Calculated properties

Q: What does r²SCAN give for (100) cleavage through a layer of substitutional Cu on Ti sites in cubic TiN (titanium mononitride) (space group Fm-3m, no. 225) (2.79 Cu/nm² (1 per 4 in-plane primitive cells), charge-neutral cell, cleaved between planes 2.12 Å apart, Ti and N in the outermost layer of both faces)?
A: The rigid-body separation energy E_sep at a crack opening of 2.2 Å is 3.168 J/m2 and the unrelaxed W_sep at large separation is 3.415 J/m2.

Task: estimate the r²SCAN result for (111) cleavage through a layer of substitutional Sn on Rh sites in cubic Rh (metallic rhodium) (space group Fm-3m, no. 225) (tin sheet concentration 4.0/nm², equivalent to 1 in every 4 primitive planar cells, neutral supercell, split at an interlayer distance of 2.19 Å).
Answer: unrelaxed W_sep at large separation 3.950 J/m2